First-principles data

CrFeNi2 (space group P4/mmm) by DFT-r2SCAN → largest site-resolved magnetic moment 2.93 μ_B, saturation magnetization 0.00 T, absolute DOS spin polarization at EF 0.00 %, ferromagnetic stabilization energy relative to the lowest competing magnetic order -96 meV per magnetic atom